Simulation summary

When AlCuNiTi (P4mm, no. 99) is calculated with LAK, the density of electronic states g(E) within roughly 0.2 eV on either side of the Fermi level is 0.572 states/eV per atom, the mean magnitude of the group velocity on the Fermi surface is 4.231 10⁵ m/s, the near-EF spin polarization is 18.79 % and the largest atomic spin magnetic moment is 0.643 μB. When TiB2 (P6/mmm) (on the lattice of HfB2) is calculated with DFT-PBE, the ρλ figure of merit for basal-plane transport is 23.59 10⁻¹⁶ Ω m² and the product of resistivity and electron mean free path along the c direction is 27.40 10⁻¹⁶ Ω m². We ran PBE+D3(BJ) on SnSSe (C2/m) (-0.5% uniaxial strain along [010]) and found that its longest S–X distance (X = first-shell neighbor) is 2.608 angstrom and its mean ε_trans is 0.152 %. When Ni2H (R-3m, no. 166) (FM ordering) is calculated with DFT (LDA), the volume is 7.4 Å³/atom.